Simulation summary

Task: estimate the r2SCAN+rVV10 result for the ligand transfer F* + AlCl3 → Cl* + AlFCl2, which hands Cl to a top In atom (originally bonded to 6 F) on InF3(01-12) surface (1.17 nm² surface cell) (remark: this method missed its lab check on barriers; a higher saddle may lie on the way; a lower path may exist; a more strongly bound state lies off this path).
Answer: overall activation energy with desorption included, taken as the largest climb from any state to a later one 1.98 eV

Q: What does transition-state theory with Eckart tunneling on ωB97M-V//ωB97X-D3(BJ) give for the gas-phase reaction HfCpCl3 + SiCl(OSiH3)3 → HfCl4 + Si(OSiH3)3(cyclo[CHCHCHCHCH]) (second reactant: a molecular model of a chloride; surface modeled: silica) (remark: not checked against measurements)?
A: The log10 of the per-collision reaction probability at 100 °C in the high-pressure limit is -36.3, the log10 of the per-collision reaction probability at 200 °C in the high-pressure limit is -30.4, the log10 of the per-collision reaction probability at 300 °C in the high-pressure limit is -26.5 and the log10 of the per-collision reaction probability at 400 °C in the high-pressure limit is -23.7.

Task: estimate the rev-vdW-DF2//r2SCAN+rVV10 result for the reaction O-H* + AlMe2(OiPr) → O-AlMe(OiPr)* + CH4 (first ligand exchange) on hydroxylated monoclinic ZrO2(-111), with 4.5 bridging OH per nm² (1.33 nm² supercell) (remark: not checked against measurements; includes a rearrangement of the surface).
Answer: initial-state adsorption energy ΔE_ads (negative if energetically favourable) -2.75 eV

Task: estimate the PBEsol on r2SCAN+rVV10 geometries result for an isolated GaN(100) slab of 8 cation planes built from the B1 (Fm-3m) phase (2×2 surface unit cell, area 36 Å², H2O adsorbed on both sides, 3 on each) (remark: the same calculation in r2SCAN+rVV10 missed its lab check; it may have no barrier to the lower form; only metastable).
Answer: surface energy (mean of both faces, relative to the crystal and free H2O at 0 K) -1.13 J/m2 and binding energy per adsorbed H2O relative to the pristine film (negative for favorable binding) -1.613 eV

Task: estimate the r2SCAN ΔSCF on r2SCAN+rVV10 geometries result for a surface O atom (bonded to Si, and to Mo of the adsorbate; accepting an H bond from O; 1.0 Å below the adsorbate-free surface's top heavy atom) beside the adsorbed product of the step O-H* + (O)2MoCl3* → (O)3MoCl2* + HCl (earlier: MoCl5 binds at O-H and loses Cl as HCl, then the grafted group loses Cl as HCl to another O-H) on amorphous SiO2 with 4.1 OH per nm² (coverage 0.69 per nm²) (remark: its lab check passed, but had no case like this; one small patch, and a learned potential made the glass; the surface is metastable, as it has a lower form; the product may have lower forms).
Answer: O 1s binding energy (referenced to the vacuum level of the adsorbate-free surface, calibrated to one measured line) 536.75 eV, O 1s BE shift from the substrate signal -1.46 eV, initial-state O 1s chemical shift referenced to the substrate signal -0.54 eV and final-state contribution to the O 1s core-level shift relative to the substrate peak -0.92 eV

Task: estimate the rev-vdW-DF2 result for an isolated sulfur adatom supported on monolayer hexagonal BN (remark: the same calculation in r2SCAN+rVV10 missed its lab check on barriers; the search for paths was incomplete; assumes that the spin changes freely along the path).
Answer: surface migration energy by the hopping mechanism, easiest direction 0.693 eV

Task: estimate the RPBE//r2SCAN+rVV10 result for the removal of one surface atom as NF3(g) on initially bare HfN(100), after adsorbing 9.8 F per nm² (0.81 nm² cell) (remark: not checked against measurements; a rebuilt layer, which a real surface needn't reach; an upper bound; r2SCAN+rVV10's magnetism here may be an artefact).
Answer: minimum removal energy over the sites sampled, any ligands coming from the surface 15.76 eV

Q: What does RPBE//r2SCAN+rVV10 give for the etch reaction CuCl(s) + SMe2(g) → CuCl(SMe2)(g) of crystalline CuCl (space group F-43m) (remark: only r2SCAN+rVV10 has a lab check's verdict)?
A: The overall reaction energy per atom removed is -0.30 eV.

Task: estimate the PBE0-D3(BJ)//ωB97X-D3(BJ) result for the gas-phase dissociative ionization e⁻ + TeMe(NHtBu) → TeMe + NHtBu⁺ (rearranged) + 2 e⁻ (remark: not checked against measurements).
Answer: thermochemical threshold Eth(0 K) 6.91 eV

Q: What does r2SCAN-D4/SMD//B3LYP-D4 give for the aqueous cleavage of the Ga-O bond of GaF2(H2O)-OGa(OH)2(H2O) (a cluster model of Ga2O3) by HF with H3O⁺ (3 further explicit waters, etchant at 1 mol/L, its parts already together, a path on which the metal first binds the new group) (remark: this method missed its lab check; the change with temperature is unreliable; the metal has fewer neighbors than in many solids, so may react far more easily than its film; the metal may hold too few waters; ωB97M-V's barriers on metals are below measured ones; forms with a further bridge, which can be much lower, were left out)?
A: The decadic logarithm of the Eyring–Polanyi rate per bond in s⁻¹ at 80 °C with the pre-formed etchant complex at 1 mol dm⁻³ is 6.1.

Q: What does transition-state theory with Eckart tunneling on PBE0-D3(BJ)//ωB97X-D3(BJ) give for the gas-phase protolytic release of MeCpH from MeCpPtMe3 by PH3, leaving Pt(CH3)3(PH2) (MeCpH: 1-methylcyclopentadiene) (remark: the same calculation in ωB97M-V missed its lab check on rates)?
A: The base-10 logarithm of the limiting high-pressure rate constant k∞ in cm³ molecule⁻¹ s⁻¹ at 100 °C is -23.3, the base-10 logarithm of the limiting high-pressure rate constant k∞ in cm³ molecule⁻¹ s⁻¹ at 200 °C is -21.2, the base-10 logarithm of the limiting high-pressure rate constant k∞ in cm³ molecule⁻¹ s⁻¹ at 300 °C is -19.9 and the base-10 logarithm of the limiting high-pressure rate constant k∞ in cm³ molecule⁻¹ s⁻¹ at 400 °C is -18.9.

Q: What does r2SCAN+rVV10 give for layered hexagonal (held flat) AlN with B on 4.17% of the cation sites and Lu on 4.17% of the cation sites (stress-free, one quasi-random Al44B2Lu2N48 cell)?
A: The effective coordination number around N is 4.1 and the average bond distance of N to its bonded neighbors is 1.909 Å.

Q: What does DFT (r2SCAN) give for B-segregated Mo(110)/TiN(001) coincidence interface (1 solute per 0.84 nm², 12:10 surface unit cell match, twist angle 26.2°, TiN strain -1.9% and -4.1%) (remark: this method missed its lab check; an idealized interface, with no sites tried inside the TiN; the fracture surfaces are metastable)?
A: The Rice-Wang strengthening energy per solute atom (positive = strengthening, negative = embrittling), solute remaining on the TiN surface is 4.07 eV and the areal change in work of separation caused by the solute (negative if embrittling), solute on the TiN fracture surface is 0.77 J/m2.

Q: What does DFT (r2SCAN) give for an O atom (neighbours Ga at 1.85 Å (which has 4 O), Zn at 1.91 Å (3 O), Zn at 1.99 Å (4 O); 3.46 Å from the defect) at an O vacancy holding one H (charge 0; as H on metal; the missing O was bonded to 4 Zn; nearest metals Zn at 1.9 Å, Zn at 1.9 Å, Zn at 2.2 Å, Zn at 2.7 Å and Zn at 2.9 Å) in amorphous oxide of Ga and Zn in the atomic ratio 1:5 (remark: a learned potential made the glass; it may ionize in a larger cell; this form is never the stable one in HSE06)?
A: The l = 0 component of the spin population in the atom's PAW augmentation sphere is 0.009 electrons and the atomic p spin population (PAW sphere) is 0.072 electrons.

Q: What does HSE06 on r2SCAN geometries give for an O atom (bonded to 1 In and 4 Zn; 3.89 Å from the defect) at an O vacancy (charge 0; the missing O was bonded to 2 In and 2 Zn; nearest metals Zn at 1.4 Å, In at 1.8 Å, Zn at 1.9 Å, In at 2.5 Å and In at 3.5 Å) in amorphous In-Ga-Zn oxide (In:Ga:Zn = 2:1:3) (remark: such values missed their lab check; a learned potential made the glass)?
A: The ¹⁷O quadrupole coupling C_Q (eQV_zz/h) is 1.79 MHz.

Q: What does r2SCAN on r2SCAN+rVV10 geometries give for a C atom (in C7H20NSi, which has no bond to the surface; bonded to 3 H and Si; C-Si 1.85 Å; one of 2 alike) of reacted SiMe3(NEt2) (turned into C7H20NSi (with H from the slab, with no bond to the surface)) on surface-hydroxylated anatase TiO2(001) (4.7 OH_t/nm²) (adsorbate coverage of 0.78 per nm²) (remark: the real surface's full reconstruction is left out; other products may be lower)?
A: The Q_Bader of C (ground state) is -0.79 e, the final-state Bader charge of C, including the core-hole charge is -1.43 e, the Bader electron gain ΔN of the adsorbate in response to core ionization (overestimates the transferred charge) is 0.06 and the range of initial-state C 1s core-level shifts among like atoms (max − min) is 0.06 eV.